DFT results

HISS gives a platinum-on-gold substitution (Pt<sub>Au</sub>) in L12 AuCu<sub>3</sub> (1 in 8) an electronic density of states near the Fermi level (within about 0.4 eV) of 0.197 states/eV per atom.
HSE predicts that Pd8Al7Ga (Cmmm) (middle pair) has an electronic density of states near the Fermi level (within about 0.4 eV) of 0.283 states/eV per atom.
optB88-vdW predicts that In1 O1 Y2 Zr1 (P4/mmm) has an electronic density of states near the Fermi level (within about 0.4 eV) of 0.702 states/eV per atom.
HSE gives Y<sub>3</sub>Au<sub>2</sub>Ag<sub>3</sub> (P31m) an electronic density of states near the Fermi level (within about 0.4 eV) of 0.511 states/eV per atom.
r²SCAN+D3(BJ)-ATM gives Mg substituting for Cu in Ca2CuO3 (Immm) (1 in 5) an electronic density of states near the Fermi level (within about 0.4 eV) of 0.124 states/eV per atom.
LDA predicts that W<sub>2</sub>MoGe<sub>2</sub>Si<sub>4</sub> (Fmm2) has an electronic density of states near the Fermi level (within about 0.4 eV) of 0.179 states/eV per atom.
r²SCAN predicts that a neutral oxygen-site vacancy (V<sub>O</sub>) (next to 1 Cu and 1 La) in BaLaCuO<sub>4</sub> (I4mm) (35-atom cell) has an electronic density of states near the Fermi level (within about 0.4 eV) of 0.282 states/eV per atom.
HSE gives a phosphorus-on-germanium substitution (P<sub>Ge</sub>) (site 4 of 5) in ordered Sn<sub>0.1</sub>Ge<sub>0.9</sub> (Cm) (1 in 27) an electronic density of states near the Fermi level (within about 0.4 eV) of 0.166 states/eV per atom.
GGA-PBEsol predicts that a neutral platinum-site vacancy (V<sub>Pt</sub>) (site 2 of 4) in SrPt<sub>4</sub>ZnSb (P-1) (42-atom cell) has an electronic density of states near the Fermi level (within about 0.4 eV) of 0.362 states/eV per atom.
GGA-PBEsol predicts that La<sub>4</sub>Sn<sub>3</sub> (I-43d) (remark: doubtful: the average over energy may be far from the value at the Fermi level itself, and can even change the other way) has an electronic density of states near the Fermi level (within about 0.4 eV) of 0.699 states/eV per atom.
vdW-DF2 gives a neutral Pd-on-Zn antisite (site 2 of 3) in MgPd4Zn3 (P4/mmm) (32-atom cell) an electronic density of states near the Fermi level (within about 0.4 eV) of 0.227 states/eV per atom.
r²SCAN predicts that a neutral strontium-site vacancy (V<sub>Sr</sub>) in Sr<sub>2</sub>Zn<sub>4</sub>AlGe<sub>3</sub> (P-4m2) (30-atom cell) has an electronic density of states near the Fermi level (within about 0.4 eV) of 0.245 states/eV per atom.
GGA-PBEsol predicts that Nb substituting for Mo in Ti4MoCu3 (P4/mmm) (1 in 4) has an electronic density of states near the Fermi level (within about 0.4 eV) of 1.107 states/eV per atom, a degree of spin polarisation around E<sub>F</sub> of 3.27 %, a net spin magnetisation per cell of 6.924 Bohr magnetons and a largest single-site spin moment (m<sub>max</sub>) of 0.566 Bohr magnetons.
r²SCAN+SOC gives a neutral vanadium-site vacancy (v<sub>V</sub>) (site 2 of 5) in V<sub>11</sub>Ir (C2/m) (24-atom cell) an electronic density of states near the Fermi level (within about 0.4 eV) of 1.244 states/eV per atom.
MGGAC predicts that ordered Zr<sub>0.5</sub>Ti<sub>0.5</sub>Se<sub>2</sub> (P2/m) has an electronic density of states near the Fermi level (within about 0.4 eV) of 0.099 states/eV per atom.
HSE12s predicts that Ti<sub>6</sub>Ga<sub>2</sub>N (P4/mmm) has an electronic density of states near the Fermi level (within about 0.4 eV) of 0.752 states/eV per atom.
r²SCAN gives a cobalt-on-palladium substitution (Co<sub>Pd</sub>) in L12 TiPd<sub>3</sub> (1 in 24) (remark: doubtful) an electronic density of states near the Fermi level (within about 0.4 eV) of 0.302 states/eV per atom.
HSE gives a silicon-on-bismuth substitution (Si<sub>Bi</sub>) in Ag<sub>4</sub>BiSb (F-43m) (1 in 4) an electronic density of states near the Fermi level (within about 0.4 eV) of 0.359 states/eV per atom.
AM05 predicts that Rh<sub>3</sub>In (P6<sub>3</sub>/mmc) has an electronic density of states near the Fermi level (within about 0.4 eV) of 1.052 states/eV per atom.
r²SCAN gives Ni substituting for Pd (12-fold site) in YPd5Al (P4/mmm) (1 in 20) an electronic density of states near the Fermi level (within about 0.4 eV) of 0.469 states/eV per atom.
GGA-PBEsol gives a neutral oxygen interstitial defect (O<sub>i</sub>) in MgPd<sub>14</sub>In (P4/mmm) (32-atom cell) an electronic density of states near the Fermi level (within about 0.4 eV) of 1.189 states/eV per atom.
LDA predicts that Ta3WS6Te2 (P1) has an electronic density of states near the Fermi level (within about 0.4 eV) of 0.540 states/eV per atom.
r²SCAN+rVV10 predicts that Pb substituting for Al in La3Al2O7 (I4/mmm) (1 in 8) has an electronic density of states near the Fermi level (within about 0.4 eV) of 0.092 states/eV per atom.
HSE12 gives a tantalum-on-titanium substitution (Ta<sub>Ti</sub>) in TiMoCu (P4/nmm) (1 in 8) an electronic density of states near the Fermi level (within about 0.4 eV) of 0.342 states/eV per atom.
HSE predicts that a gold-on-rhodium substitution (Au<sub>Rh</sub>) in TiIr<sub>6</sub>Rh (Fm-3m) (1 in 4) has an electronic density of states near the Fermi level (within about 0.4 eV) of 0.612 states/eV per atom.
HSE predicts that Rh<sub>7</sub>Pt (Fm-3m) has an electronic density of states near the Fermi level (within about 0.4 eV) of 0.927 states/eV per atom.
HSE gives a tungsten-on-silicon substitution (W<sub>Si</sub>) in Hf<sub>5</sub>Si<sub>3</sub> (P6<sub>3</sub>/mcm) (1 in 12) an electronic density of states near the Fermi level (within about 0.4 eV) of 0.420 states/eV per atom.
LDA predicts that Ba<sub>2</sub>Ti<sub>2</sub>O<sub>5</sub> (P4/mmm) has an electronic density of states near the Fermi level (within about 0.4 eV) of 0.380 states/eV per atom.
r²SCAN gives a titanium-on-aluminum substitution (Ti<sub>Al</sub>) (site 1 of 2) in D022 TaAl<sub>3</sub> (I4/mmm) (2.08% Ti) an electronic density of states near the Fermi level (within about 0.4 eV) of 0.197 states/eV per atom.
LDA gives Pt<sub>3</sub>Ge<sub>2</sub> (Cmcm) an electronic density of states near the Fermi level (within about 0.4 eV) of 0.389 states/eV per atom.
LDA predicts that NbWS<sub>2</sub>Se<sub>2</sub> (C2/m) has an electronic density of states near the Fermi level (within about 0.4 eV) of 0.516 states/eV per atom.
GGA-PBEsol gives a lithium-on-titanium substitution (Li<sub>Ti</sub>) in L12 TiPt<sub>3</sub> (Pm-3m) (1 in 8) (remark: doubtful) an electronic density of states near the Fermi level (within about 0.4 eV) of 0.430 states/eV per atom.